Computed values

At the r2SCAN meta-GGA level, Sn7Ti3O20 (Cmmm) shows a bulk elastic modulus of 216 GPa. According to r2SCAN meta-GGA, GaPdIrHf (F-43m) has an interband part of Im ε(ω) at a photon energy of 0.5 eV of 48, an interband part of Im ε(ω) at a photon energy of 0.75 eV of 61, an interband part of Im ε(ω) at a photon energy of 1 eV of 41, an interband part of Im ε(ω) at a photon energy of 1.25 eV of 10, an interband part of Im ε(ω) at a photon energy of 1.5 eV of 12 and an interband part of Im ε(ω) at a photon energy of 2 eV of 9.5. At the r2SCAN meta-GGA level, HfCdCsF7 (Cmcm) shows an electron DOS effective mass of 0.58 m0, an electron effective density of states (Nc) at room temperature of 1.1e+19 cm^-3, an energy separation to the next conduction band of 0.83 eV, an effective hole mass of 10 m0, an effective hole mass for density of states calculations of 19 m0 and an effective density of states in the valence band at room temperature of 2.1e+21 cm^-3. At the r2SCAN meta-GGA level, Pt2RuMg8 (Immm) shows a heat of formation of -0.42 eV per atom. According to r2SCAN meta-GGA, MgPd3Sb (P2/m) has an avg. Im ε_inter for λ from 800 to 2500 nm of 35. At the r2SCAN meta-GGA level, Ti5TaSb2 (P-4m2) shows a μ_0M_s of 0.35 T and a spin polarization at the Fermi level of -11 %. At the r2SCAN meta-GGA level, Mo2MgCaO8 (I-4m2) shows a m_h* (ab plane) of 4.5 m0 and a hole effective mass along the c axis of 4.0 m0. At the r2SCAN meta-GGA level, PdCu4Zn4 (I4/mmm) shows an interband part of Im ε(ω) at a photon energy of 3 eV of 10 and an interband part of Im ε(ω) at a photon energy of 5 eV of 6.1. At the r2SCAN meta-GGA level, Mn5MgSe6 (C2/m) shows a magnetic moment per atom of 0.00 μB per atom. According to r2SCAN meta-GGA, Sn2In2Ba2P (C2/m) has an In–P nearest-neighbor distance of 2.61 angstrom, a shortest Sn–Sn bond length of 2.98 angstrom and a Ba–P nearest-neighbor distance of 3.13 angstrom. According to r2SCAN meta-GGA, Pd2Zn3 (R-3m) has a color coordinate L* of 85, a CIELAB a* of -1, a CIE b* of 14 and a C* (CIELAB color) of 14. According to r2SCAN+rVV10, HgYFrSe3 (Cmcm) has an avg. Bader vol. (Fr) of 41.6 Å³, an avg. Bader vol. (Y) of 15.3 Å³, an avg. Bader vol. (Hg) of 24.1 Å³ and an avg. Bader vol. (Se) of 36.2 Å³.